Calculated properties

Formula & Space group & Case & Functional & Result \\
\hline
Ga$_2$S$_2$Te & I4$_1$md & - & HSE & calculated largest energy gap near the Fermi level 3.091 eV; calculated ε(lowest unoccupied) − ε(highest occupied) 3.091 eV \\
CdClI & P2$_1$/m & two-dimensional (2D) nanosheet, 1-layer-thick film & PBEsol+D3 & electron affinity (EA) 3.63 eV \\